Crystal, Symmetry, Case, Method, Result
AlNb₂C MAX phase, -, -, GGA-PBEsol, ΔE_f -0.59 eV per atom
Cu, Fm-3m, +0.8% biaxial strain in the (001) plane, MACE-MPA-0 (machine-learned potential), strain energy 0.437 meV atom⁻¹; avg. in-plane stress (+ = tension) 0.701 GPa